First-principles data

1. an isolated pair of neutral Tc and In atoms, lowest electronic state found, positive if the In end is positive: scalar-relativistic r²SCAN dipole moment (2.4 Å apart) -0.38 D
2. gaseous SbPh3: PBE0-D3(BJ) dipole moment 1.03 D, HOMO energy -6.47 eV, theoretical HOMO-LUMO gap 5.74 eV, zero-point energy 714.3 kJ/mol, standard entropy at 298 K 547 J/(mol K), harmonic wavenumber of the strongest infrared band 721 cm-1
3. free pair of neutral potassium and palladium atoms, lowest electronic state found, positive if the Pd end is positive: scalar-relativistic r²SCAN dipole moment (0.6 Å apart) -2.30 D, dipole moment (0.7 Å apart) -1.31 D, dipole moment (0.8 Å apart) -0.51 D, dipole moment (0.9 Å apart) -0.51 D, dipole moment (1 Å apart) -0.88 D, dipole moment (1.1 Å apart) -1.54 D
4. free pair of neutral sodium and tellurium atoms, lowest electronic state found, positive if the Te end is positive: scalar-relativistic r²SCAN dipole moment (0.25 Å apart) 2.62 D, dipole moment (0.3 Å apart) 0.05 D, dipole moment (0.35 Å apart) 0.77 D, dipole moment (0.45 Å apart) -1.32 D, dipole moment (0.5 Å apart) -0.81 D, dipole moment (0.6 Å apart) 2.03 D
5. gaseous Zr(C5H5)2(Me)Cl, from the crystal with space group P21/c, 4 formula units per primitive cell, an ordered model of a disordered crystal: rev-vdW-DF2 dipole moment 3.34 D, mean Zr-Cl bond length 2.423 Å, mean Zr-C bond length 2.510 Å
6. gaseous ZnF: PBE0-D3(BJ) dipole moment 2.98 D, HOMO energy -6.91 eV, theoretical HOMO-LUMO gap 3.27 eV, zero-point energy 3.6 kJ/mol, standard entropy at 298 K 233 J/(mol K), harmonic wavenumber of the strongest infrared band 608 cm-1
7. gaseous ScCl2I: ωB97X-D3(BJ) dipole moment 0.21 D
8. gaseous TaF5(SMe2): PBE0-D3(BJ) dipole moment 4.97 D, HOMO energy -8.36 eV, theoretical HOMO-LUMO gap 6.67 eV, zero-point energy 233.8 kJ/mol, standard entropy at 298 K 477 J/(mol K), harmonic wavenumber of the strongest infrared band 640 cm-1
9. gaseous CH3CH(CH3)OCH3: ωB97X-D3(BJ) dipole moment 1.34 D
10. gaseous Rh(OAc)3: PBE0-D3(BJ) dipole moment 0.14 D, HOMO energy -7.24 eV, theoretical HOMO-LUMO gap 5.60 eV, zero-point energy 412.3 kJ/mol, standard entropy at 298 K 512 J/(mol K), harmonic wavenumber of the strongest infrared band 1540 cm-1
11. free pair of neutral magnesium and antimony atoms, lowest electronic state found, positive if the Sb end is positive: scalar-relativistic r²SCAN dipole moment (2 Å apart) -3.98 D, dipole moment (2.2 Å apart) -4.44 D, dipole moment (2.4 Å apart) -4.70 D, dipole moment (2.6 Å apart) -1.05 D
12. gaseous Hf(OSi(CH3)(OSiH3)2)Cl3: ωB97X-D3(BJ) dipole moment 2.62 D
13. free pair of neutral sulfur and selenium atoms, lowest electronic state found, positive if the Se end is positive: scalar-relativistic r²SCAN dipole moment (1.8 Å apart) 0.44 D, dipole moment (2 Å apart) 0.57 D
14. gaseous LaCl2Br: PBE0-D3(BJ) dipole moment 1.56 D, HOMO energy -8.40 eV, theoretical HOMO-LUMO gap 5.78 eV, zero-point energy 6.0 kJ/mol, standard entropy at 298 K 371 J/(mol K), harmonic wavenumber of the strongest infrared band 327 cm-1
15. gaseous MgS, name: magnesium monosulfide: ωB97M-V without VV10//ωB97X-D3(BJ) dipole moment 8.09 D
16. gaseous AlOCl2, name: dichlorooxoaluminium: ωB97M-V without VV10//ωB97X-D3(BJ) dipole moment 0.72 D
17. free pair of neutral silver and tantalum atoms, lowest electronic state found, positive if the Ta end is positive: scalar-relativistic r²SCAN dipole moment (0.9 Å apart) 3.47 D, dipole moment (1 Å apart) 3.54 D, dipole moment (1.1 Å apart) 3.60 D, dipole moment (1.2 Å apart) 1.71 D, dipole moment (1.3 Å apart) 2.07 D, dipole moment (1.4 Å apart) 2.34 D
18. gaseous Ti(MeCp)Cl3, name: trichloro(methylcyclopentadienyl)titanium: ωB97M-V without VV10//ωB97X-D3(BJ) dipole moment 4.90 D
19. gaseous Pt(EtCp)2: PBE0-D3(BJ) dipole moment 0.39 D, HOMO energy -4.98 eV, theoretical HOMO-LUMO gap 3.48 eV, zero-point energy 734.3 kJ/mol, standard entropy at 298 K 522 J/(mol K), harmonic wavenumber of the strongest infrared band 3127 cm-1
20. gaseous InH2I: PBE0-D3(BJ) dipole moment 2.31 D, HOMO energy -7.32 eV, theoretical HOMO-LUMO gap 5.22 eV, zero-point energy 32.2 kJ/mol, standard entropy at 298 K 295 J/(mol K), harmonic wavenumber of the strongest infrared band 567 cm-1
21. gaseous TeHPh: PBE0-D3(BJ) dipole moment 1.43 D, HOMO energy -6.26 eV, theoretical HOMO-LUMO gap 5.29 eV, zero-point energy 254.7 kJ/mol, standard entropy at 298 K 358 J/(mol K), harmonic wavenumber of the strongest infrared band 2134 cm-1
22. gaseous Ru(cod)(CO)2, cod: 1,5-cyclooctadiene: ωB97X-D3(BJ) dipole moment 3.51 D
23. gaseous [ZnMe(OMe)]2: PBE0-D3(BJ) dipole moment 0.12 D, HOMO energy -7.17 eV, theoretical HOMO-LUMO gap 6.69 eV, zero-point energy 406.4 kJ/mol, standard entropy at 298 K 536 J/(mol K), harmonic wavenumber of the strongest infrared band 1128 cm-1
24. free pair of neutral zinc and silver atoms, lowest electronic state found, positive if the Ag end is positive: scalar-relativistic r²SCAN dipole moment (0.3 Å apart) -0.16 D, dipole moment (0.35 Å apart) -0.17 D, dipole moment (0.4 Å apart) 0.39 D, dipole moment (0.45 Å apart) 2.57 D, dipole moment (0.5 Å apart) -0.91 D, dipole moment (0.6 Å apart) -1.30 D
25. gaseous Mo(PF3)6: PBE0-D3(BJ) dipole moment 0.01 D, HOMO energy -7.93 eV, theoretical HOMO-LUMO gap 6.47 eV, zero-point energy 170.9 kJ/mol, standard entropy at 298 K 793 J/(mol K), harmonic wavenumber of the strongest infrared band 916 cm-1
26. gaseous W(SiCl3)F5: ωB97X-D3(BJ) dipole moment 0.58 D
27. gaseous RuH(dmbd)I(CO)2, dmbd: 2,3-dimethylbutadiene: ωB97X-D3(BJ) (remark: a species has a lower, rearranged form) dipole moment 6.69 D
28. gaseous LaCl3(OH2), name: aquatrichlorolanthanum: ωB97M-V without VV10//ωB97X-D3(BJ) dipole moment 3.43 D
29. free pair of neutral helium and xenon atoms, lowest electronic state found, positive if the Xe end is positive: scalar-relativistic r²SCAN dipole moment (1.4 Å apart) -2.36 D, dipole moment (1.5 Å apart) -1.98 D, dipole moment (1.6 Å apart) -1.65 D, dipole moment (1.8 Å apart) -1.14 D, dipole moment (2 Å apart) -0.79 D, dipole moment (2.2 Å apart) -0.54 D
30. gaseous Hf(C7H15N2O)4 (C7H15N2O has SMILES CCN(C)C([O-])=NC(C)C), from the crystal with space group P21/c, 4 formula units per primitive cell: rev-vdW-DF2 dipole moment 0.76 D, mean Hf-O bond length 2.199 Å, mean Hf-N bond length 2.275 Å
31. gaseous InMe2(acac), acac: acetylacetonato: PBE0-D3(BJ) dipole moment 1.62 D, HOMO energy -6.58 eV, theoretical HOMO-LUMO gap 5.30 eV, zero-point energy 481.4 kJ/mol, standard entropy at 298 K 510 J/(mol K), harmonic wavenumber of the strongest infrared band 1660 cm-1
32. gaseous TaEtCl2, name: dichloro(ethyl)tantalum: ωB97M-V without VV10//ωB97X-D3(BJ) (remark: a ground state's spin is unsure) dipole moment 0.87 D